Simulation summary

a learned potential, harmonic, on a structure that the potential relaxed and DFT didn't predicts that Ag8InAl6MoF32 (P-1) has a lowest optical phonon at Γ (negative if imaginary) by a learned potential of 28 cm⁻¹, a highest phonon at Γ without the LO shift by a learned potential of 725 cm⁻¹, a lowest phonon among the waves that double the cell (negative if imaginary) by a learned potential of 31 cm⁻¹, a most imaginary phonon (negative, or 0 if there is none) by a learned potential of 0 cm⁻¹, a top of the phonon spectrum by a learned potential of 767 cm⁻¹ and a mean phonon frequency by a learned potential of 294 cm⁻¹.
a learned potential, harmonic, on a structure that the potential relaxed and DFT didn't gives CaFe3Ti4O12 (Im-3) (element: Fe) a lowest optical phonon at Γ (negative if imaginary) by a learned potential of -45 cm⁻¹, a highest phonon at Γ without the LO shift by a learned potential of 758 cm⁻¹, a lowest phonon among the waves that double the cell (negative if imaginary) by a learned potential of -85 cm⁻¹, a most imaginary phonon (negative, or 0 if there is none) by a learned potential of -85 cm⁻¹ and a top of the phonon spectrum by a learned potential of 799 cm⁻¹.
a learned potential, harmonic, on a structure that the potential relaxed and DFT didn't predicts that TlAg31S16 (Imm2) has a lowest optical phonon at Γ (negative if imaginary) by a learned potential of -16 cm⁻¹, a highest phonon at Γ without the LO shift by a learned potential of 338 cm⁻¹, a lowest phonon among the waves that double the cell (negative if imaginary) by a learned potential of -14 cm⁻¹, a most imaginary phonon (negative, or 0 if there is none) by a learned potential of -16 cm⁻¹ and a top of the phonon spectrum by a learned potential of 340 cm⁻¹.
a learned potential, harmonic, on a structure that the potential relaxed and DFT didn't predicts that Ag47BiS24 (Amm2) has a lowest optical phonon at Γ (negative if imaginary) by a learned potential of 13 cm⁻¹, a highest phonon at Γ without the LO shift by a learned potential of 347 cm⁻¹, a lowest phonon among the waves that double the cell (negative if imaginary) by a learned potential of -21 cm⁻¹, a most imaginary phonon (negative, or 0 if there is none) by a learned potential of -21 cm⁻¹ and a top of the phonon spectrum by a learned potential of 352 cm⁻¹.
a learned potential, harmonic, on a structure that the potential relaxed and DFT didn't predicts that Ag16BiAl7B8Se32 (P-4) (element: Bi) has a lowest optical phonon at Γ (negative if imaginary) by a learned potential of -2 cm⁻¹, a highest phonon at Γ without the LO shift by a learned potential of 603 cm⁻¹, a lowest phonon among the waves that double the cell (negative if imaginary) by a learned potential of -10 cm⁻¹, a most imaginary phonon (negative, or 0 if there is none) by a learned potential of -10 cm⁻¹ and a top of the phonon spectrum by a learned potential of 603 cm⁻¹.
a learned potential, harmonic, on a structure that the potential relaxed and DFT didn't gives Sc6V24C25 (C2/m) a lowest optical phonon at Γ (negative if imaginary) by a learned potential of 164 cm⁻¹, a highest phonon at Γ without the LO shift by a learned potential of 793 cm⁻¹, a lowest phonon among the waves that double the cell (negative if imaginary) by a learned potential of 91 cm⁻¹, a most imaginary phonon (negative, or 0 if there is none) by a learned potential of 0 cm⁻¹, a top of the phonon spectrum by a learned potential of 793 cm⁻¹ and a mean phonon frequency by a learned potential of 445 cm⁻¹.
a learned potential, harmonic, on a structure that the potential relaxed and DFT didn't predicts that ordered In0.5Ga0.5F2 (Cmcm) has a lowest optical phonon at Γ (negative if imaginary) by a learned potential of 37 cm⁻¹, a highest phonon at Γ without the LO shift by a learned potential of 591 cm⁻¹, a lowest phonon among the waves that double the cell (negative if imaginary) by a learned potential of -64 cm⁻¹, a most imaginary phonon (negative, or 0 if there is none) by a learned potential of -64 cm⁻¹ and a top of the phonon spectrum by a learned potential of 645 cm⁻¹.
a learned potential, harmonic, on a structure that the potential relaxed and DFT didn't gives ordered Ge0.75Si0.25O2 (P21/c) a lowest optical phonon at Γ (negative if imaginary) by a learned potential of 157 cm⁻¹, a highest phonon at Γ without the LO shift by a learned potential of 914 cm⁻¹, a lowest phonon among the waves that double the cell (negative if imaginary) by a learned potential of 90 cm⁻¹, a most imaginary phonon (negative, or 0 if there is none) by a learned potential of 0 cm⁻¹, a top of the phonon spectrum by a learned potential of 974 cm⁻¹ and a mean phonon frequency by a learned potential of 503 cm⁻¹.
a learned potential, harmonic, on a structure that the potential relaxed and DFT didn't gives LiCu2PS4 (Pmn21) a lowest optical phonon at Γ (negative if imaginary) by a learned potential of 61 cm⁻¹, a highest phonon at Γ without the LO shift by a learned potential of 561 cm⁻¹, a lowest phonon among the waves that double the cell (negative if imaginary) by a learned potential of 54 cm⁻¹, a most imaginary phonon (negative, or 0 if there is none) by a learned potential of 0 cm⁻¹, a top of the phonon spectrum by a learned potential of 588 cm⁻¹ and a mean phonon frequency by a learned potential of 258 cm⁻¹.
a learned potential, harmonic, on a structure that the potential relaxed and DFT didn't predicts that Sr6Mg8Hg6GeAs14 (P-3) (element: Ge) has a lowest optical phonon at Γ (negative if imaginary) by a learned potential of -37 cm⁻¹, a highest phonon at Γ without the LO shift by a learned potential of 295 cm⁻¹, a lowest phonon among the waves that double the cell (negative if imaginary) by a learned potential of -50 cm⁻¹, a most imaginary phonon (negative, or 0 if there is none) by a learned potential of -50 cm⁻¹ and a top of the phonon spectrum by a learned potential of 307 cm⁻¹.
a learned potential, harmonic, on a structure that the potential relaxed and DFT didn't predicts that ordered Mg0.5Zn0.5O (P4/nmm) has a lowest optical phonon at Γ (negative if imaginary) by a learned potential of 134 cm⁻¹, a highest phonon at Γ without the LO shift by a learned potential of 608 cm⁻¹, a lowest phonon among the waves that double the cell (negative if imaginary) by a learned potential of 83 cm⁻¹, a most imaginary phonon (negative, or 0 if there is none) by a learned potential of 0 cm⁻¹, a top of the phonon spectrum by a learned potential of 719 cm⁻¹ and a mean phonon frequency by a learned potential of 347 cm⁻¹.
a learned potential, harmonic, on a structure that the potential relaxed and DFT didn't gives Cu15BeB16PSe31 (P1) a lowest optical phonon at Γ (negative if imaginary) by a learned potential of 73 cm⁻¹, a highest phonon at Γ without the LO shift by a learned potential of 711 cm⁻¹, a lowest phonon among the waves that double the cell (negative if imaginary) by a learned potential of 50 cm⁻¹, a most imaginary phonon (negative, or 0 if there is none) by a learned potential of 0 cm⁻¹, a top of the phonon spectrum by a learned potential of 712 cm⁻¹ and a mean phonon frequency by a learned potential of 281 cm⁻¹.
a learned potential, harmonic, on a structure that the potential relaxed and DFT didn't predicts that NiAl2Se (R-3m) has a lowest optical phonon at Γ (negative if imaginary) by a learned potential of 21 cm⁻¹, a highest phonon at Γ without the LO shift by a learned potential of 415 cm⁻¹, a lowest phonon among the waves that double the cell (negative if imaginary) by a learned potential of 9 cm⁻¹, a most imaginary phonon (negative, or 0 if there is none) by a learned potential of 0 cm⁻¹, a top of the phonon spectrum by a learned potential of 429 cm⁻¹ and a mean phonon frequency by a learned potential of 213 cm⁻¹.
a learned potential, harmonic, on a structure that the potential relaxed and DFT didn't gives Sr7Mg4Cd13As16 (P-3m1) (element: Cd) a lowest optical phonon at Γ (negative if imaginary) by a learned potential of 4 cm⁻¹, a highest phonon at Γ without the LO shift by a learned potential of 268 cm⁻¹, a lowest phonon among the waves that double the cell (negative if imaginary) by a learned potential of 7 cm⁻¹, a most imaginary phonon (negative, or 0 if there is none) by a learned potential of 0 cm⁻¹, a top of the phonon spectrum by a learned potential of 271 cm⁻¹ and a mean phonon frequency by a learned potential of 133 cm⁻¹.
a learned potential, harmonic, on a structure that the potential relaxed and DFT didn't gives CsSc10Hf4Te24 (C2/m) (element: Cs) a lowest optical phonon at Γ (negative if imaginary) by a learned potential of 17 cm⁻¹, a highest phonon at Γ without the LO shift by a learned potential of 266 cm⁻¹, a lowest phonon among the waves that double the cell (negative if imaginary) by a learned potential of 6 cm⁻¹, a most imaginary phonon (negative, or 0 if there is none) by a learned potential of 0 cm⁻¹, a top of the phonon spectrum by a learned potential of 266 cm⁻¹ and a mean phonon frequency by a learned potential of 124 cm⁻¹.
a learned potential, harmonic, on a structure that the potential relaxed and DFT didn't gives MgGeV2O8 (C2/m) a lowest optical phonon at Γ (negative if imaginary) by a learned potential of 164 cm⁻¹, a highest phonon at Γ without the LO shift by a learned potential of 994 cm⁻¹, a lowest phonon among the waves that double the cell (negative if imaginary) by a learned potential of 86 cm⁻¹, a most imaginary phonon (negative, or 0 if there is none) by a learned potential of 0 cm⁻¹, a top of the phonon spectrum by a learned potential of 1057 cm⁻¹ and a mean phonon frequency by a learned potential of 434 cm⁻¹.
a learned potential, harmonic, on a structure that the potential relaxed and DFT didn't predicts that Ca15SnC16N32 (R3m) has a lowest optical phonon at Γ (negative if imaginary) by a learned potential of 43 cm⁻¹, a highest phonon at Γ without the LO shift by a learned potential of 2115 cm⁻¹, a lowest phonon among the waves that double the cell (negative if imaginary) by a learned potential of 28 cm⁻¹, a most imaginary phonon (negative, or 0 if there is none) by a learned potential of 0 cm⁻¹, a top of the phonon spectrum by a learned potential of 2252 cm⁻¹ and a mean phonon frequency by a learned potential of 547 cm⁻¹.
a learned potential, harmonic, on a structure that the potential relaxed and DFT didn't gives Na2Lu4Si8PN17 (Cm) a lowest optical phonon at Γ (negative if imaginary) by a learned potential of 98 cm⁻¹, a highest phonon at Γ without the LO shift by a learned potential of 1341 cm⁻¹, a lowest phonon among the waves that double the cell (negative if imaginary) by a learned potential of 69 cm⁻¹, a most imaginary phonon (negative, or 0 if there is none) by a learned potential of 0 cm⁻¹, a top of the phonon spectrum by a learned potential of 1364 cm⁻¹ and a mean phonon frequency by a learned potential of 512 cm⁻¹.
a learned potential, harmonic, on a structure that the potential relaxed and DFT didn't gives LiBa2LuO2H4 (P4/mmm) a lowest optical phonon at Γ (negative if imaginary) by a learned potential of 66 cm⁻¹, a highest phonon at Γ without the LO shift by a learned potential of 1478 cm⁻¹, a lowest phonon among the waves that double the cell (negative if imaginary) by a learned potential of -115 cm⁻¹, a most imaginary phonon (negative, or 0 if there is none) by a learned potential of -115 cm⁻¹ and a top of the phonon spectrum by a learned potential of 1480 cm⁻¹.
a learned potential, harmonic, on a structure that the potential relaxed and DFT didn't predicts that GdBO3 (gadolinium borate) (Pnma) has a lowest optical phonon at Γ (negative if imaginary) by a learned potential of 69 cm⁻¹, a highest phonon at Γ without the LO shift by a learned potential of 1425 cm⁻¹, a lowest phonon among the waves that double the cell (negative if imaginary) by a learned potential of 61 cm⁻¹, a most imaginary phonon (negative, or 0 if there is none) by a learned potential of 0 cm⁻¹, a top of the phonon spectrum by a learned potential of 1435 cm⁻¹ and a mean phonon frequency by a learned potential of 505 cm⁻¹.
a learned potential, harmonic, on a structure that the potential relaxed and DFT didn't predicts that Ca24Sn3TeO32 (Pm-3m) has a lowest optical phonon at Γ (negative if imaginary) by a learned potential of 60 cm⁻¹, a highest phonon at Γ without the LO shift by a learned potential of 566 cm⁻¹, a lowest phonon among the waves that double the cell (negative if imaginary) by a learned potential of 50 cm⁻¹, a most imaginary phonon (negative, or 0 if there is none) by a learned potential of 0 cm⁻¹, a top of the phonon spectrum by a learned potential of 600 cm⁻¹ and a mean phonon frequency by a learned potential of 311 cm⁻¹.
a learned potential, harmonic, on a structure that the potential relaxed and DFT didn't predicts that CaO2 (calcium peroxide) (I4/mmm) has a lowest optical phonon at Γ (negative if imaginary) by a learned potential of 27 cm⁻¹, a highest phonon at Γ without the LO shift by a learned potential of 901 cm⁻¹, a lowest phonon among the waves that double the cell (negative if imaginary) by a learned potential of -83 cm⁻¹, a most imaginary phonon (negative, or 0 if there is none) by a learned potential of -83 cm⁻¹ and a top of the phonon spectrum by a learned potential of 901 cm⁻¹.
a learned potential, harmonic, on a structure that the potential relaxed and DFT didn't predicts that ordered Mg0.25Zn0.75O (Pmn21) has a lowest optical phonon at Γ (negative if imaginary) by a learned potential of 100 cm⁻¹, a highest phonon at Γ without the LO shift by a learned potential of 588 cm⁻¹, a lowest phonon among the waves that double the cell (negative if imaginary) by a learned potential of 76 cm⁻¹, a most imaginary phonon (negative, or 0 if there is none) by a learned potential of 0 cm⁻¹, a top of the phonon spectrum by a learned potential of 679 cm⁻¹ and a mean phonon frequency by a learned potential of 353 cm⁻¹.